Calculated properties

r²SCAN+DMFT at 600 K with a fixed double counting gives PdVSe4 [R-3m, no. 166] (double counting: fixed, bands: r2scan, kelvin: 600) a DMFT magnetic-ion character of the band-edge states (lesser of the two edge values, 0 if there is no gap or a broad band defines it) of 0.00 %.

r²SCAN+rVV10 gives Be3Bi2P4 [C2/c] a magnetization M of 0.0 μB per atom.

r²SCAN gives Zn4SiN4 [P31m, no. 157] an average volume per atom of 12 Å^3/atom.

HSE predicts that CaBe2As2 [P-3m1, no. 164] has a calculated band gap of 1.3 eV.

HSE gives CrHfF6 [I4/mmm, no. 139] a calculated min. direct gap of 4.02 eV.

GGA-PBEsol predicts that the (20-3) surface of WNi2B2 [C2/m] (no spin) has an E_surf of 2.8 J/m^2.

r²SCAN+rVV10 predicts that Zr2Se5 [P21/m, no. 11] has a magnetization M of 0.0 μB per atom.

HSE predicts that Cs23Ti12O35 [P1, no. 1] has an average volume per atom of 24 Å^3/atom.

r²SCAN predicts that LiVN2 [Pna21, no. 33] has a calculated band gap of 1.6 eV.

r²SCAN+rVV10 predicts that MgB2C2 [Pbcn, no. 60] has an average volume per atom of 9 Å^3/atom.

r²SCAN+rVV10 gives InAlNbSe5 [P1] a highest magnetic moment on any atom of 0.59 Bohr magnetons, a saturation magnetization of 0.00 T and a FM stabilisation energy against the most favourable competing order of -13 meV per magnetic atom.

r²SCAN predicts that Li8GeO3N2 [I-4m2, no. 119] has a calculated band gap of 2.9 eV.